compound, symmetry, case, theory, remark, result
orthorhombic titanium monosilicide (TiSi), Pnma, point defect Sc_Si, r²SCAN, -, partial charge on scandium from Bader analysis 0.97 e; magnetic moment on the Sc atom 0 μB; relaxation volume 11.0 Å³; closest Sc-Si contact 2.58 Å; closest Sc-Ti contact 2.59 Å
monoclinic hafnium oxide, -, "nearest-neighbor Sc_Hf–Zr_Hf pair, charge -1, atom: Sc with 7 O at 2.06 to 2.32 Å, part of the defect", r²SCAN, -, ground-state Bader charge of Sc 2.11 e
"silanol-terminated SiO2 (α-cristobalite, (101) face) with 4.9 single ≡Si–OH sites per nm²", -, "Sc atom (in C10H10O3Sc; bonded to 6 C, and to 2 O of the surface) of the adsorbed product of the step O-Sc(C5H5)2* + O3 → O-Sc(C5H5)(C5H5O3)* (earlier: ScCp3 binds at O-H and loses Cp as CpH), adsorbed at an areal density of 0.61/nm²", r2SCAN on r2SCAN+rVV10 geometries, the product may have lower forms, Bader charge on Sc in the ground state 1.93 e; atoms-in-molecules (AIM) charge on Sc with the core vacancy present and its charge counted 1.82 e; Bader electrons gained by the adsorbate upon core-hole creation (overestimates the charge transfer) 0.27
cubic scandium oxide, Ia-3, "nearest-neighbor Va_O–H_i pair, charge -1, atom: Sc with 1 H at 2.01 Å and 5 O at 2.08 to 2.23 Å, 2.0 Å from the defect", r²SCAN, leaves out electrons in basins with no nucleus, ground-state Bader charge of Sc 1.87 e; Bader charge difference Δq of Sc (defective minus pristine crystal) -0.20 e